| crystal | system | functional | remark | log10 of the equilibrium fractional coverage by the intact molecule, ignoring reactions (250 °C) |
|---|---|---|---|---|
| amorphous HfO2 with 6.7 OH/nm² | HfCl4 adsorbed on a full inhibitor layer of pinacolborane (bound by HBpin + H* → BC6H12O2* + H2; 3.3 per nm²), less one molecule per cell,, in-plane cell area 1.19 nm², pressure of the gas 10 Pa | transition-state theory on r2SCAN+rVV10 | not checked against measurements; it binds more strongly between the inhibitors; one patch of a glass that a learned potential made; with estimated vibrations | -7.8 |